According to HSE06 on r2SCAN geometries, an O atom (bonded to 1 In and 2 Ga at 1.84 to 2.09 Å) in low-density a-InGaZnO<sub>4</sub> (ρ = 5.24 g/cm³) (quenched structure 4, no defects) (remark: such values missed their lab check; a learned potential made the glass) has a ¹⁷O quadrupolar coupling constant C_Q of 5.46 MHz.

According to r2SCAN with semicore states, an O atom (bonded to 4 In at 2.18 to 2.33 Å) in amorphous In-Ga-Zn oxide (In:Ga:Zn = 5:1:3) (defect-free, quenched sample 4) (remark: such values missed their lab check; a learned potential made the glass) has a ¹⁷O quadrupolar coupling constant C_Q of 2.14 MHz.

At the r²SCAN level, an O atom (bonded to 2 In and 1 Zn; to 2 In and 2 Zn without the defect; 3.34 Å from the defect) at an O vacancy holding two H (charge 0; as two H on metals; the missing O was bonded to 4 In; nearest metals In at 1.9 Å, In at 2.4 Å, In at 2.6 Å, In at 3.5 Å and In at 3.6 Å) in amorphous oxide with a metal composition of In:Ga:Zn = 2:1:1 (remark: such values missed their lab check; a learned potential made the glass; includes a lasting rearrangement of the glass) shows a ¹⁷O quadrupolar coupling constant C_Q of 4.55 MHz and a quadrupole asymmetry parameter η of 0.69.

According to r²SCAN, an O atom (bonded to 1 In, 1 Ga and 1 Zn; 1.86 Å from the defect) at interstitial H (charge -1; as a hydroxyl; nearest metals Ga at 2.3 Å, Zn at 2.5 Å, Zn at 2.5 Å, Zn at 2.5 Å and Ga at 2.6 Å) in amorphous oxide with a metal composition of In:Ga:Zn = 4:2:3 (remark: such values missed their lab check; a learned potential made the glass; it may ionize in a larger cell; metals trap two of the electrons, and in HSE06 such forms are almost never as stable as charge +1) has a ¹⁷O quadrupolar coupling constant C_Q of -3.24 MHz and a quadrupole asymmetry parameter η of 0.85.

At the LAK on r2SCAN geometries level, an O atom (bonded to 3 In and 1 Ga; 2.87 Å from the defect) at an O vacancy holding one H (charge -1; as H on metal; the missing O was bonded to 3 In; nearest metals In at 1.8 Å, In at 1.9 Å, In at 2.1 Å, Ga at 3.5 Å and In at 3.7 Å) in amorphous oxide with a metal composition of In:Ga:Zn = 3:1:1 (remark: such values missed their lab check; a learned potential made the glass; it may ionize in a larger cell; metals trap two of the electrons, and in HSE06 such forms are almost never as stable as charge +1) shows a ¹⁷O quadrupolar coupling constant C_Q of 2.00 MHz.

At the r²SCAN level, an O atom (bonded to 3 In and 1 Zn at 2.09 to 2.29 Å) in amorphous In-Ga-Zn oxide (In:Ga:Zn = 3:1:2) (defect-free, quenched sample 7) (remark: such values missed their lab check; a learned potential made the glass; the sign means little, as η is near 1) shows a ¹⁷O quadrupolar coupling constant C_Q of -2.20 MHz and a quadrupole asymmetry parameter η of 0.96.

At the HSE06 on r2SCAN geometries level, an O atom (bonded to 3 Ga; 2.95 Å from the defect) at an O vacancy holding two H (charge 0; as two H on metals; the missing O was bonded to 3 Ga; nearest metals Ga at 2.0 Å, Ga at 2.0 Å, Ga at 2.5 Å, Ga at 3.2 Å and Ga at 3.6 Å) in amorphous In-Ga mixed oxide with a molar In-to-Ga ratio of 1:5 (remark: such values missed their lab check; a learned potential made the glass) shows a ¹⁷O quadrupolar coupling constant C_Q of 4.77 MHz.

At the r2SCAN with semicore states level, an O atom (bonded to 3 Ga at 1.88 to 1.95 Å) in amorphous oxide with a metal composition of In:Ga:Zn = 2:2:1 (quenched structure 7, no defects) (remark: such values missed their lab check; a learned potential made the glass) shows a ¹⁷O quadrupolar coupling constant C_Q of 6.27 MHz.

According to LAK on r2SCAN geometries, an O atom (neighbours Ga at 1.88 Å (which has 4 O), In at 2.09 Å (6 O), In at 2.16 Å (5 O); 2.43 Å from the defect) at interstitial H (charge -1; as H on metal; nearest metals Ga at 1.6 Å, Ga at 2.4 Å, In at 2.4 Å, Zn at 2.5 Å and Zn at 3.2 Å) in amorphous oxide with a metal composition of In:Ga:Zn = 1:1:2 (remark: such values missed their lab check; a learned potential made the glass; usually not the lowest form at this charge) has a ¹⁷O quadrupolar coupling constant C_Q of 3.07 MHz and a quadrupole asymmetry parameter η of 0.42.

At the HSE06 on r2SCAN geometries level, an O atom (bonded to 3 In and 1 Zn; 3.83 Å from the defect) (the lower in coupling of 2 such) at an O vacancy (charge +2; the missing O was bonded to 4 In; nearest metals In at 1.8 Å, In at 2.3 Å, In at 2.7 Å, In at 2.7 Å and In at 3.4 Å) in amorphous In-Zn mixed oxide with a molar In-to-Zn ratio of 1:1 (remark: such values missed their lab check; a learned potential made the glass; the structure isn't a minimum in HSE06; includes a lasting rearrangement of the glass) shows a ¹⁷O quadrupolar coupling constant C_Q of -2.21 MHz.

According to r²SCAN, an O atom (bonded to 2 In and 2 Zn; 2.65 Å from the defect) at interstitial H (charge -1; as H on metal; nearest metals Zn at 1.6 Å, Zn at 1.6 Å, In at 2.7 Å, Zn at 3.1 Å and Zn at 3.2 Å) in amorphous oxide with a metal composition of In:Ga:Zn = 1:3:6 (remark: such values missed their lab check; a learned potential made the glass; usually not the lowest form at this charge; includes a lasting rearrangement of the glass) has a ¹⁷O quadrupolar coupling constant C_Q of -2.64 MHz and a quadrupole asymmetry parameter η of 0.38.